Calculated properties

- PtS in P4₂/mmc, #131, (101) slab, thickness t = 9.2 Å: PBEsol valence band maximum below the vacuum level 5.48 eV
- RuPd₂NiSi₈ in Cm, #8: WC (remark: doubtful: it includes the strain energy of another functional's geometry) formation energy from the elements -0.34 eV atom⁻¹